Calculated properties

La$_4$OSb$_2$ (I4/mmm) by r²SCAN+rVV10 -> net magnetization 0.00 μ_B/atom